According to HISS, an O vacancy near the interface of amorphous Al2O3 on single-layer WSe2 (a-Al2O3 side, 2.1 Å from interface 2, site with 3 Al nearest neighbors) (remark: one site in one model; a metastable level in HSE06; not converged with the cell's size; a lower structure may be missing; the same calculation in HSE06 missed its lab check) has an E(+2/+1) − Ev, 1L-WSe2 of 0.80 eV.

According to HSE06+D3(BJ), an O vacancy near the interface of amorphous HfO2 on single-layer WSe2 (a-HfO2 side, 5.2 Å from interface 1, site with 4 Hf nearest neighbors) (remark: one site in one model; a nearby site is lower; a lower state of another sort isn't counted; a lower structure may be missing; this method missed its lab check) has an E(+2/0) − Ev, 1L-WSe2 of 1.24 eV, an adiabatic (+2/0) trap level below the monolayer WSe2 conduction band of 0.50 eV, a (+2/0) charge transition level above the VBM of amorphous HfO2 of 3.59 eV and a trap depth below the conduction band of amorphous HfO2, +2/0 transition of 1.97 eV.

At the TASK level, the H-decorated V_N near the interface of h-BN on 1L WSe2 (1.9 Å into the h-BN from interface 1) (remark: one site in one model; one charge is only metastable; includes a wider rearrangement of the stack; its depth differs with its charge; the same calculation in HSE06 missed its lab check) shows an E(+2/0) − Ev, 1L-WSe2 of -0.32 eV and an E(+1/0) − Ev, 1L-WSe2 of -0.77 eV.